[PBE0] Na2PbBr4 (space group C2/m): calculated smallest direct gap = 4.508 eV